Crystal, Case, Method, Bader charge of the reacting W atom at the transition state [e], Bader charge of the reacting C atom at the transition state [e], Bader charge of the reacting H atom at the transition state [e]
pristine W(110), "reaction AlMe3 → C3H8Al* + H* (by C-H scission; AlMe3 = trimethylaluminium), 1.13 nm² surface unit cell", r2SCAN+rVV10, 0.12, -0.91, -0.27